Calculated properties

Sc2MgCAs in P4/mmm, tetragonal (cell parameters taken from MgSc2CSb) was studied in HSE06, where its lowest q = 0 optical phonon frequency ν_opt (minus sign if imaginary) equals 86.64 cm^-1. Zn2RuZr in P4/mmm, tetragonal (cell parameters taken from ZrRuAu2) was studied in r²SCAN, where its density of states within about 0.2 eV of the Fermi energy equals 0.651 states/eV per atom, its Drude ħω_p (rms average over x, y and z) equals 5.590 eV, its ω_p (basal plane) equals 5.980 eV, its ħω_p,c equals 4.713 eV, its ⟨ρλ⟩ (orientational average) equals 9.350 10⁻¹⁶ Ω m² and its basal-plane ρλ equals 8.171 10⁻¹⁶ Ω m². Within LDA, ZnNaAs in P-6m2, hexagonal is found to have a heat of formation of -0.30 eV atom⁻¹. Within PBEsol, TaTi5 in P-62m, hexagonal is found to have a heat of formation of 0.06 eV atom⁻¹. AlCuV2 in I4/mmm, tetragonal was studied in PET-OMAD-S (machine-learned potential), where its heat of formation equals -0.14 eV atom⁻¹. Within PBEsol+DMFT, Co2Al3RuCu2 in I4mm is found to have a maximum PM-phase persistent d-shell moment of 0.428 Bohr magnetons, a largest instantaneous d-shell magnetic moment of 1.536 Bohr magnetons and a quasiparticle mass renormalisation of 1.595. Within HSE06, SnZn2Se3S in Cm, monoclinic is found to have a heat of formation of -0.66 eV atom⁻¹. CuNiPtHf in Pmmm, orthorhombic was studied in LDA, where its heat of formation equals -0.54 eV atom⁻¹.